First-principles data

Q: What does DFT (PBE) give for Li2AlInW4O16 (C2)?
A: The ΔE_mix vs. P2 LiAlW2O8 and P2 LiInW2O8 is 11.98 meV/atom.